| Compound | System | Functional | Remark | Harmonic wavenumber [cm-1] |
|---|---|---|---|---|
| H/Si(110) (H-capped everywhere but the reacting site) | band of the antisymmetric Ge-H stretch of GeH3 bonded to Si (one mode per cell) at the reacting site after the step GeH4(g) → GeH3* + H* (at two bonded surface atoms (bare Si and bare Si)), 1.3 nm² surface cell | PBEsol | the product may have lower forms | 2071 |
| SiO2 (amorphous, surface OH: 4.1 nm⁻²) | band of the Si-O stretch of OH bonded to Si (mixed with the bend of OH bonded to Si; the higher in wavenumber of 2 such; one mode per cell) at the reacting site after the step O-H* + SiMe3Cl → O-SiMe3* + HCl, 1.5 nm² surface cell | PBEsol | such values missed their lab check in r2SCAN+rVV10; one small patch, and a learned potential made the glass; the product may have lower forms | 984 |